surface decomposition of CH₃CH₂CH₂* to CH₃CH₂CH* + H* on the Al termination of Ni₂Al₃(10-11) was studied in harmonic transition-state theory on RPBE//rev-vdW-DF2, where its lg(k_fwd/s⁻¹) at 200 °C equals -1.4, its lg(k_fwd/s⁻¹) at 300 °C equals 1.1, its lg(k_fwd/s⁻¹) at 400 °C equals 2.8 and its base-10 logarithm of the per-site reverse rate constant in s⁻¹ at 300 °C and unit coverages equals 0.7.
the reaction Ti(CH3)Cl3* → TiCl3* + CH3* on Al-terminated γ-TiAl(110) precovered with 8.8 Cl per nm² (1.37 nm² cell) was studied in harmonic transition-state theory on RPBE//rev-vdW-DF2 (remark: the surface itself rearranges; the layer rearranges into a lower form than its reference; an adsorbed state may be short-lived; the layer has a lower arrangement that the search missed; counts from the reactant's rearranged layer; the top may be too high, as its layer is in a higher form than the reactant's; the search may have missed a lower arrangement of the layer; may include a further rebuilding of the surface; the layer is metastable; no saddle, and the path may rise further; may be too fast, as any rise to the separated fragments isn't counted; the reactant is unbound in this method, so this means little), where its lg(k_fwd/s⁻¹) at 200 °C equals -26.2, its lg(k_fwd/s⁻¹) at 300 °C equals -19.9 and its lg(k_fwd/s⁻¹) at 400 °C equals -15.6.
Within harmonic transition-state theory on r²SCAN+rVV10//rev-vdW-DF2, TiI₄(a) → TiI₃(a) + I(a) on Al-terminated Al₃Ti(110) predosed to a coverage of 17.1 H atoms/nm² (1.4 nm² cell) (remark: the same calculation in rev-vdW-DF2 missed its lab check on clean surfaces' barriers; the surface itself rearranges; the layer rearranges into a higher form than its reference, and a lower one may exist; an adsorbed state may be short-lived; it may split as it lands; the search may have missed a lower arrangement of the layer; may be too fast, as any rise to the separated fragments isn't counted) is found to have a lg(k_fwd/s⁻¹) at 200 °C of 12.4, a lg(k_fwd/s⁻¹) at 300 °C of 12.4 and a lg(k_fwd/s⁻¹) at 400 °C of 12.4.
the reaction Ir(CH2CHCHCH2)(Cp)* → Ir(CH2CHCCH2)(Cp)* + H* on Ir(211) precovered with 7.7 CO per nm² (1.82 nm² cell) was studied in harmonic transition-state theory on rev-vdW-DF2 (remark: this method missed its lab check on clean surfaces' barriers; may be too fast, as any rise to the separated fragments isn't counted), where its lg(k_fwd/s⁻¹) at 200 °C equals 5.3, its lg(k_fwd/s⁻¹) at 300 °C equals 6.7, its lg(k_fwd/s⁻¹) at 400 °C equals 7.8 and its log10 γ (reaction probability per gas-phase collision with the surface, no blocking by the layer, 300 °C) equals 0.0.
Within harmonic transition-state theory on RPBE//rev-vdW-DF2, the dissociation of adsorbed CCH₂NH₂ into adsorbed CCHNH₂ and H on the Co/Si-terminated CoSi₂(110) surface is found to have a lg(k_fwd/s⁻¹) at 200 °C of 5.4, a lg(k_fwd/s⁻¹) at 300 °C of 6.9, a lg(k_fwd/s⁻¹) at 400 °C of 7.9 and a base-10 logarithm of the per-site reverse rate constant in s⁻¹ at 300 °C and unit coverages of 5.2.
the dissociation of adsorbed HCOOH into adsorbed CHOH and O on CH₃-precovered Ru(0001) (5.9 CH₃ per nm²) (1.02 nm² cell) was studied in harmonic transition-state theory on r²SCAN+rVV10//rev-vdW-DF2 (remark: the same calculation in rev-vdW-DF2 missed its lab check on clean surfaces' barriers), where its lg(k_fwd/s⁻¹) at 200 °C equals 2.6, its lg(k_fwd/s⁻¹) at 300 °C equals 4.2 and its lg(k_fwd/s⁻¹) at 400 °C equals 5.4.
surface decomposition of MoO₂I* to MoO₂* + I* on the Si termination of Mo₅Si₃(110) was studied in harmonic transition-state theory on rev-vdW-DF2 (remark: this method missed its lab check on barriers; an earlier saddle may be higher; no saddle, and the path may rise further), where its lg(k_fwd/s⁻¹) at 200 °C equals 9.9, its lg(k_fwd/s⁻¹) at 300 °C equals 10.4, its lg(k_fwd/s⁻¹) at 400 °C equals 10.8 and its base-10 logarithm of the per-site reverse rate constant in s⁻¹ at 300 °C and unit coverages equals 10.4.
Within harmonic transition-state theory on rev-vdW-DF2, the reaction RhO(EtCp)* → RhO* + (EtCp)* on Rh(100) (remark: this method missed its lab check on barriers; a bond is so stretched that an adsorbate may be little more than its pieces; further bonds break past the saddle) is found to have a lg(k_fwd/s⁻¹) at 200 °C of 6.0, a lg(k_fwd/s⁻¹) at 300 °C of 7.1 and a lg(k_fwd/s⁻¹) at 400 °C of 7.9.
Within harmonic transition-state theory on r²SCAN+rVV10//rev-vdW-DF2, SiBrCH₃* → SiCH₃* + Br* on Si-terminated HfSi(210) (b < c < a) (remark: the same calculation in rev-vdW-DF2 missed its lab check on barriers; only an estimate, as no saddle converged) is found to have a lg(k_fwd/s⁻¹) at 200 °C of 11.8, a lg(k_fwd/s⁻¹) at 300 °C of 12.0, a lg(k_fwd/s⁻¹) at 400 °C of 12.1 and a base-10 logarithm of the per-site reverse rate constant in s⁻¹ at 300 °C and unit coverages of 12.2.
the reaction W(C2H4)Br* → WBr* + C2H4* on W(110) was studied in harmonic transition-state theory on rev-vdW-DF2 (remark: this method missed its lab check on barriers), where its lg(k_fwd/s⁻¹) at 200 °C equals -3.7, its lg(k_fwd/s⁻¹) at 300 °C equals -0.9, its lg(k_fwd/s⁻¹) at 400 °C equals 1.1 and its base-10 logarithm of the per-site reverse rate constant in s⁻¹ at 300 °C and unit coverages equals 2.1.
Within harmonic transition-state theory on RPBE//rev-vdW-DF2, (CH₃)₃CNH₂* → (CH₃)₃CNH* + H* on Mo(110) precovered with 5.3 Br/nm² (1.12 nm² cell) (remark: the layer rearranges into a higher form than its reference, and a lower one may exist; may be too fast, as any rise to the separated fragments isn't counted; the reactant is unbound in this method, so this means little) is found to have a lg(k_fwd/s⁻¹) at 200 °C of 1.8, a lg(k_fwd/s⁻¹) at 300 °C of 3.8 and a lg(k_fwd/s⁻¹) at 400 °C of 5.3.
the surface reaction Al(CH₃)₂* + ZrBr₄* → Al(CH₃)₂Br* + ZrBr₃* on Al-terminated D0_23-ZrAl₃(110) was studied in harmonic transition-state theory on rev-vdW-DF2 (remark: this method missed its lab check on barriers), where its log10(k_f/s⁻¹) at 200 °C, per site at unit coverages equals 5.7, its log10(k_f/s⁻¹) at 300 °C, per site at unit coverages equals 6.8, its log10(k_f/s⁻¹) at 400 °C, per site at unit coverages equals 7.6 and its base-10 logarithm of the per-site reverse rate constant in s⁻¹ at 300 °C and unit coverages equals 9.7.
the reaction Al(iPr-amd)Cl* → AlCl* + iPr-amd* on Al-terminated NiAl(100) (iPr-amd: N,N'-diisopropylacetamidinate) was studied in harmonic transition-state theory on RPBE//rev-vdW-DF2 (remark: DFT didn't follow the whole path), where its lg(k_fwd/s⁻¹) at 200 °C equals 3.8, its lg(k_fwd/s⁻¹) at 300 °C equals 5.5, its lg(k_fwd/s⁻¹) at 400 °C equals 6.6 and its base-10 logarithm of the per-site reverse rate constant in s⁻¹ at 300 °C and unit coverages equals -5.1.
the reaction SiH2I2* → SiHI2* + H* on Si-terminated NiSi2(111) precovered with 8.7 Cl per nm² (1.15 nm² cell) was studied in harmonic transition-state theory on rev-vdW-DF2 (remark: this method missed its lab check on clean surfaces' barriers; the surface itself rearranges; the layer rearranges into a higher form than its reference, and a lower one may exist), where its lg(k_fwd/s⁻¹) at 200 °C equals -8.9, its lg(k_fwd/s⁻¹) at 300 °C equals -5.1, its lg(k_fwd/s⁻¹) at 400 °C equals -2.4 and its log10 γ (reaction probability per gas-phase collision with the surface, no blocking by the layer, 300 °C) equals -19.1.
Within harmonic transition-state theory on RPBE//rev-vdW-DF2, CF₃C(O)CHC(CF₂)OH* dissociating to CF₂C(O)CHC(CF₃)O* + H* on Al/Cu-terminated η2-CuAl(001) (b < c < a) (remark: the surface itself rearranges) is found to have a lg(k_fwd/s⁻¹) at 200 °C of 5.1, a lg(k_fwd/s⁻¹) at 300 °C of 6.5, a lg(k_fwd/s⁻¹) at 400 °C of 7.5 and a base-10 logarithm of the per-site reverse rate constant in s⁻¹ at 300 °C and unit coverages of -4.4.
Within harmonic transition-state theory on r²SCAN+rVV10//rev-vdW-DF2, I transfer from adsorbed SiI₃CH₂CHCH₂ to the Ni/Si-terminated NiSi(010) surface (unit cell with b < a < c) to give SiI₂CH₂CHCH₂* and I* (remark: the same calculation in rev-vdW-DF2 missed its lab check on barriers) is found to have a lg(k_fwd/s⁻¹) at 200 °C of 10.5, a lg(k_fwd/s⁻¹) at 300 °C of 10.9, a lg(k_fwd/s⁻¹) at 400 °C of 11.2, a base-10 logarithm of the per-site reverse rate constant in s⁻¹ at 300 °C and unit coverages of -5.5 and a log10 of the fraction of gas-phase collisions with the surface that lead to reaction at 300 °C of 0.0.
loss of the Cp ligand from surface-bound AlCpCl2, with AlCl₂ and Cp both left adsorbed, on Al/Co-terminated CoAl(110) was studied in harmonic transition-state theory on r²SCAN+rVV10//rev-vdW-DF2 (remark: the same calculation in rev-vdW-DF2 missed its lab check on barriers; an adsorbate's ring lies on the surface, and has nearly left its metal; the energy of spin polarization is rev-vdW-DF2's; the slab's lower magnetic state isn't used), where its lg(k_fwd/s⁻¹) at 200 °C equals 5.8, its lg(k_fwd/s⁻¹) at 300 °C equals 7.2 and its lg(k_fwd/s⁻¹) at 400 °C equals 8.2.
Al(C₂H₅)I(ads) → AlI(ads) + C₂H₅(ads) on Al/Cu-terminated θ CuAl₂(101) was studied in harmonic transition-state theory on r²SCAN+rVV10//rev-vdW-DF2 (remark: the same calculation in rev-vdW-DF2 missed its lab check on barriers), where its lg(k_fwd/s⁻¹) at 200 °C equals 3.9, its lg(k_fwd/s⁻¹) at 300 °C equals 5.3, its lg(k_fwd/s⁻¹) at 400 °C equals 6.3 and its base-10 logarithm of the per-site reverse rate constant in s⁻¹ at 300 °C and unit coverages equals 5.7.
bond scission in SiH₂Cl₂* giving SiH₂Cl* + Cl* on Si-terminated tetragonal WSi₂(112) after adsorption of an additional 14.5 Si atoms nm⁻² (1.24 nm² cell) was studied in harmonic transition-state theory on rev-vdW-DF2 (remark: this method missed its lab check on clean surfaces' barriers; the surface itself rearranges; the layer rearranges into a lower form than its reference; an adsorbed state may be short-lived; the search may have missed a lower arrangement of the layer), where its lg(k_fwd/s⁻¹) at 200 °C equals 6.0, its lg(k_fwd/s⁻¹) at 300 °C equals 7.0 and its lg(k_fwd/s⁻¹) at 400 °C equals 7.8.
Within harmonic transition-state theory on r²SCAN+rVV10//rev-vdW-DF2, the reaction Hf(HCl)CpNCl2* → HfCpNCl2* + HCl* on Hf/N-terminated HfN(100) (remark: the same calculation in rev-vdW-DF2 missed its lab check on barriers; an adsorbate's ring lies on the surface, and has nearly left its metal; freeing the products takes more than this barrier; only an estimate, as no saddle converged; a reactant or product has no intact minimum) is found to have a lg(k_fwd/s⁻¹) at 200 °C of 9.9, a lg(k_fwd/s⁻¹) at 300 °C of 10.4 and a lg(k_fwd/s⁻¹) at 400 °C of 10.6.
ligand dissociation on Si/Ti-terminated Ti₅Si₃(0001) (*Ti(cyclo[CCHCHCHCHCH])(C₆H₆) → *Ti(C₆H₆) + *cyclo[CCHCHCHCHCH]) was studied in harmonic transition-state theory on r²SCAN+rVV10//rev-vdW-DF2 (remark: the same calculation in rev-vdW-DF2 missed its lab check on barriers; run without spin, with rev-vdW-DF2's change with spin added; the program warned about an electronic state; a much lower path may exist), where its lg(k_fwd/s⁻¹) at 200 °C equals -4.5, its lg(k_fwd/s⁻¹) at 300 °C equals -1.5, its lg(k_fwd/s⁻¹) at 400 °C equals 0.7 and its base-10 logarithm of the per-site reverse rate constant in s⁻¹ at 300 °C and unit coverages equals 1.2.
Within harmonic transition-state theory on RPBE//rev-vdW-DF2, the reaction Mo((CH3)3CN)2* → Mo(CH3C(CH2)(CH3)N)((CH3)3CN)* + H* on Mo/Si-terminated tetragonal MoSi2(110) is found to have a lg(k_fwd/s⁻¹) at 200 °C of -6.0, a lg(k_fwd/s⁻¹) at 300 °C of -2.7, a lg(k_fwd/s⁻¹) at 400 °C of -0.4 and a base-10 logarithm of the per-site reverse rate constant in s⁻¹ at 300 °C and unit coverages of 0.3.
Within harmonic transition-state theory on rev-vdW-DF2, the reaction Ti(cyclo[CCHCHCHCH])Cl3* → TiCl3* + cyclo[CCHCHCHCH]* on Si-terminated C49-TiSi2(021) (axes a < c < b) (remark: this method missed its lab check on barriers; the saddle has no imaginary mode on a rigid slab; a much lower path may exist; DFT didn't follow the whole path) is found to have a lg(k_fwd/s⁻¹) at 200 °C of 0.7, a lg(k_fwd/s⁻¹) at 300 °C of 2.9 and a lg(k_fwd/s⁻¹) at 400 °C of 4.4.
Within harmonic transition-state theory on r²SCAN+rVV10//rev-vdW-DF2, the reaction Ru(dmbd)(CO)3* → Ru(CO)3* + dmbd* on Al-terminated RuAl(100) precovered with 4.3 C2H5 per nm² (1.61 nm² cell, dmbd: 2,3-dimethylbutadiene) (remark: the same calculation in rev-vdW-DF2 missed its lab check on clean surfaces' barriers; a lower path may have been missed; DFT didn't follow the whole path; may be too fast, as any rise to the separated fragments isn't counted) is found to have a lg(k_fwd/s⁻¹) at 200 °C of -3.9, a lg(k_fwd/s⁻¹) at 300 °C of -0.9, a lg(k_fwd/s⁻¹) at 400 °C of 1.2 and a log10 γ (reaction probability per gas-phase collision with the surface, no blocking by the layer, 300 °C) of -13.6.
Within harmonic transition-state theory on optB88-vdW//rev-vdW-DF2, Si₂Cl₆ decomposition (Si₂Cl₆* → 2 SiCl₃*) on Co/Si-terminated CoSi(100) predosed with 3.4 PF₃ per nm² (1.17 nm² cell) (remark: the same calculation in rev-vdW-DF2 missed its lab check on clean surfaces' barriers; the barrier may be far too high, as the path may not begin at the reactant's lowest pose; may be too fast, as any rise to the separated fragments isn't counted; further bonds break past the saddle) is found to have a lg(k_fwd/s⁻¹) at 200 °C of -8.3, a lg(k_fwd/s⁻¹) at 300 °C of -4.6, a lg(k_fwd/s⁻¹) at 400 °C of -2.0 and a log10 γ (reaction probability per gas-phase collision with the surface, no blocking by the layer, 300 °C) of -12.3.
the reaction iPr-dad* + O* → CH3CH(CH3)NCHCHNC(CH3)CH3* + OH* on Ni(111) (iPr-dad: 1,4-diisopropyl-1,4-diazabutadiene) was studied in harmonic transition-state theory on RPBE//rev-vdW-DF2, where its log10(k_f/s⁻¹) at 200 °C, per site at unit coverages equals 3.6, its log10(k_f/s⁻¹) at 300 °C, per site at unit coverages equals 5.3, its log10(k_f/s⁻¹) at 400 °C, per site at unit coverages equals 6.5 and its base-10 logarithm of the per-site reverse rate constant in s⁻¹ at 300 °C and unit coverages equals 3.8.
the dissociation of adsorbed BF₂ into adsorbed BF and F on Pt(111) was studied in harmonic transition-state theory on rev-vdW-DF2 (remark: this method missed its lab check on barriers), where its lg(k_fwd/s⁻¹) at 200 °C equals -1.8, its lg(k_fwd/s⁻¹) at 300 °C equals 0.7, its lg(k_fwd/s⁻¹) at 400 °C equals 2.4 and its base-10 logarithm of the per-site reverse rate constant in s⁻¹ at 300 °C and unit coverages equals 10.4.
the reaction SiH2I2* → SiHI2* + H* on Si-terminated PtSi(011) (axes b < a < c) precovered with 6.3 Cl per nm² (1.58 nm² cell) was studied in harmonic transition-state theory on optB88-vdW//rev-vdW-DF2 (remark: the same calculation in rev-vdW-DF2 missed its lab check on clean surfaces' barriers; the surface itself rearranges), where its lg(k_fwd/s⁻¹) at 200 °C equals -3.1, its lg(k_fwd/s⁻¹) at 300 °C equals -0.5, its lg(k_fwd/s⁻¹) at 400 °C equals 1.3, its base-10 logarithm of the per-site reverse rate constant in s⁻¹ at 300 °C and unit coverages equals 3.4 and its log10 γ (reaction probability per gas-phase collision with the surface, no blocking by the layer, 300 °C) equals -13.7.
SiClF₃* scission to SiF₃* + Cl* on Si-terminated ZrSi₂ (021) (axis convention c < a < b) was studied in harmonic transition-state theory on optB88-vdW//rev-vdW-DF2 (remark: the same calculation in rev-vdW-DF2 missed its lab check on barriers; DFT didn't follow the whole path), where its lg(k_fwd/s⁻¹) at 200 °C equals 5.7, its lg(k_fwd/s⁻¹) at 300 °C equals 6.7, its lg(k_fwd/s⁻¹) at 400 °C equals 7.4, its base-10 logarithm of the per-site reverse rate constant in s⁻¹ at 300 °C and unit coverages equals -5.2 and its log10 of the fraction of gas-phase collisions with the surface that lead to reaction at 300 °C equals -6.4.
Within harmonic transition-state theory on r²SCAN+rVV10//rev-vdW-DF2, SiH₂Cl₂* dissociation to SiHCl₂* + H* over Si-precovered, Si-terminated TaSi₂(10-12) (11.8 adatoms/nm²) (1.53 nm² cell) (remark: the same calculation in rev-vdW-DF2 missed its lab check on clean surfaces' barriers) is found to have a lg(k_fwd/s⁻¹) at 200 °C of 4.6, a lg(k_fwd/s⁻¹) at 300 °C of 5.9, a lg(k_fwd/s⁻¹) at 400 °C of 6.9, a base-10 logarithm of the per-site reverse rate constant in s⁻¹ at 300 °C and unit coverages of -4.0 and a log10 of the fraction of gas-phase collisions with the surface that lead to reaction at 300 °C of -6.0.
Within harmonic transition-state theory on rev-vdW-DF2, the reaction Ti(HN(CH3)2)CpN* → TiCpN* + HN(CH3)2* on N/Ti-terminated TiN(100) (remark: this method missed its lab check on barriers) is found to have a lg(k_fwd/s⁻¹) at 200 °C of 1.7, a lg(k_fwd/s⁻¹) at 300 °C of 3.6 and a lg(k_fwd/s⁻¹) at 400 °C of 5.0.
Within harmonic transition-state theory on rev-vdW-DF2, the reaction HCl* → Cl* + H* on Si-terminated Mo3Si(110) precovered with 8.9 C per nm² (1.35 nm² cell) (remark: this method missed its lab check on clean surfaces' barriers; the surface itself rearranges; may include a further rebuilding of the surface) is found to have a lg(k_fwd/s⁻¹) at 200 °C of 11.1, a lg(k_fwd/s⁻¹) at 300 °C of 11.3, a lg(k_fwd/s⁻¹) at 400 °C of 11.5 and a base-10 logarithm of the per-site reverse rate constant in s⁻¹ at 300 °C and unit coverages of -2.4.